Crystal, Space group, Functional, Calculated band gap [eV], measured
potassium copper sulfide (KCuS), Pnma, HSE, 2.96, -
rubidium bismuth tungsten oxide (RbBiW₂O₈), C2/c, DD-r2SCANH with spin-orbit coupling, 4.16, -
titanium niobium oxide (Ti₄Nb₂O₁₃), C2/c, HSE, 3.64, -
Si2H2BrCl, Pm, optB86b-vdW, 2.12, -
YZnCCl, P-3m1, HSE06+D3, 2.57, -
Fe2RuGe, F-43m, r²SCAN, 0.00, -
Nowotny–Juza ZnLiP, -, HSE, 1.91, band gap = 2.04 eV (half-Heusler)
Zr5Pb3S, P63/mcm, r²SCAN, 0.00, -